Calculations on hole carriers in ordered Hg0.75Zn0.25S (space group P-43m, No. 215) with r2SCAN with spin–orbit coupling (remark: The undoped crystal's own electrons and holes change the coefficient by 10 μV/K or more up to 10¹⁹ per cm³ at 600 K and up to 10¹⁹ at 900 K, and the second set's often at heavier doping and lower temperature too. Those values, of which some even have their sign reversed, hang on the gap, and on giving electrons and holes the same relaxation time. r2SCAN usually makes a gap too narrow. HSE06 gives these bands a gap of 1.04 eV) yield a S (900 K, doping 1e+18 cm⁻³) of -125 μV/K, a S (900 K, doping 1e+19 cm⁻³) of 248 μV/K, a S (900 K, doping 1e+20 cm⁻³) of 345 μV/K and a S (900 K, doping 1e+21 cm⁻³) of 164 μV/K.